Calculated properties

## CsZn2ScBr8 (cesium zinc scandium bromide) (#148)
r²SCAN+rVV10 results
energy offset between the first and second valence bands: 0.00 eV

## Na3PrCl6 (sodium praseodymium chloride) (#146)
r²SCAN+rVV10 results
energy offset between the first and second valence bands: 0.00 eV